Zn2MoO4(TeO3) (P21)
functional: rev-vdW-DF2
formation enthalpy: -1.65 eV/atom

K4Nb6O17 (Pna21)
functional: revPBE
remark: the highest of several in any direction
zone-centre longitudinal optic mode frequency: 886 cm-1